DFT results

## Sr2MnO4 (I4/mmm), (001) surface, 12.5 Å film
GGA-PBE results
remark: not the ground state
surface energy γ: 0.53 J m-2

## C11b NbSi2 (I4/mmm), (001) surface, 8.2 Å film
PET-OMat-S (machine-learned potential) results
surface energy γ: 1.79 J m-2

## CsAlBr4 (Pnma), (001) surface, 10.3 Å film
GGA-PBE results
surface energy γ: 0.03 J m-2

## NiCoSi$_2$ (Pmn2$_1$, no. 31), (010) surface, 10.3-Å-thick slab
MACE-MPA-0 (machine-learned potential) results
surface energy γ: 2.23 J m-2

## In4GaP3As2 (R3m), (11-20) surface, 8.3 Å film
MACE-MPA-0 (machine-learned potential) results
surface energy γ: 0.47 J m-2

## Ti$_2$SiGe$_3$ (P2/c, no. 13), (001) surface, 8.7-Å-thick slab
PET-MAD-S 1.6 (machine-learned potential) results
surface energy γ: 1.56 J m-2

## B20 cobalt monogermanide (P2$_1$3, no. 198), (001) surface, 9.3-Å-thick slab
optB86b-vdW results
remark: doubtful: it includes the strain energy of another functional's geometry
surface energy γ: 1.64 J m-2

## Al$_2$Cu$_3$ (C2/m, no. 12), (001) surface, 4.2-Å-thick slab
GGA-PBE results
remark: doubtful: it includes the strain energy of another functional's geometry
surface energy γ: 1.43 J m-2

## ZrOS (P213), (001) surface, 11.3 Å film
SevenNet-0+D3(BJ) (machine-learned potential) results
surface energy γ: 1.66 J m-2

## SrBaF$_4$ (R-3m, no. 166), (11-20) surface, 8.6-Å-thick slab
DFT-LDA results
remark: doubtful: it includes the strain energy of another functional's geometry
surface energy γ: 0.55 J m-2

## IrRu$_2$ (Immm, no. 71), (100) surface, 8.1-Å-thick slab
RPBE results
remark: doubtful: it includes the strain energy of another functional's geometry
surface energy γ: 2.93 J m-2

## GaSbP$_6$ (R3m, no. 160), (11-20) surface, 18.2-Å-thick slab
DFT-LDA results
remark: doubtful: it includes the strain energy of another functional's geometry
surface energy γ: 0.56 J m-2

## NiPtSi$_2$ (Pmn2$_1$, no. 31), (100) surface, 5.2-Å-thick slab
PET-OMat-S (machine-learned potential) results
surface energy γ: 1.47 J m-2

## D019 GaFe$_3$, (0001) surface, 8.2-Å-thick slab
GGA-PBE results
remark: doubtful: it includes the strain energy of another functional's geometry
surface energy γ: 1.77 J m-2

## Pt$_4$Pd$_2$Ge$_3$ (Amm2, no. 38), (010) surface, 11.6-Å-thick slab
DFT-LDA results
surface energy γ: 1.74 J m-2

## NiCoAs$_2$ (P-3m1, no. 164), (11-20) surface, 9.0-Å-thick slab
SevenNet-l3i5 (machine-learned potential) results
surface energy γ: 0.99 J m-2

## IrSbTe (Pca2$_1$, no. 29), (100) surface, 6.4-Å-thick slab
revPBE results
remark: doubtful: it includes the strain energy of another functional's geometry
surface energy γ: 0.82 J m-2

## BaMg2 (P63/mmc), (10-10) surface, 5.7 Å film
r²SCAN results
surface energy γ: 0.48 J m-2

## CdMgS$_2$ (R-3m, no. 166), (11-20) surface, 15.2-Å-thick slab
PET-MAD-S 1.6 (machine-learned potential) results
surface energy γ: 0.90 J m-2

## Al$_5$Mg (C2/m, no. 12), (010) surface, 4.4-Å-thick slab
GGA-PBEsol results
surface energy γ: 1.04 J m-2

## TiSe (titanium monoselenide) (Pnma, no. 62), (100) surface, 16.0-Å-thick slab
PET-OMAD-S (machine-learned potential) results
remark: doubtful: the cells may differ in a second way, such as a distortion that only some of them made, so their differences needn't come from the stated change
surface energy γ: 1.70 J m-2

## SiC (P3m1), (11-20) surface, 7.7 Å film
GGA-PBEsol results
surface energy γ: 2.77 J m-2
experiment: SiC (hexagonal, P63mc): mean surface energy = 3 J/m²

## rock-salt HfN (Fm-3m), (001) surface, 15.9 Å film
GGA-PBE results
surface energy γ: 1.48 J m-2

## Ca2SnGe (Amm2), (010) surface, 7.1 Å film
GGA-PBE results
surface energy γ: 0.82 J m-2